Bi2MnS4 (I41/amd), Fe substituting for Mn (FeMn), 1/4 substitution by HSE06 (remark: doubtful) => theoretical widest band gap in the vicinity of the Fermi level 1.312 eV
AuK5O2Te (P4/mmm), neutral K vacancy defect (VK) (10-fold site), cell size N_atoms = 36 by optB86b-vdW => theoretical widest band gap in the vicinity of the Fermi level 1.377 eV, theoretical energy of the lowest unoccupied state relative to the highest occupied state 0.000 eV
ZnAl2SnN4 (Pm), neutral Sn vacancy, 32-atom cell by HSE06 (remark: doubtful: the run may have ended in a false, metastable or unconverged electronic or spin state) => theoretical widest band gap in the vicinity of the Fermi level 0.865 eV, theoretical energy of the lowest unoccupied state relative to the highest occupied state 0.000 eV
silver thioarsenate (Ag3AsS4) (Pmn21), Nb substituting for As (NbAs), 1/4 substitution by HSE06 => theoretical widest band gap in the vicinity of the Fermi level 1.827 eV, theoretical energy of the lowest unoccupied state relative to the highest occupied state 1.827 eV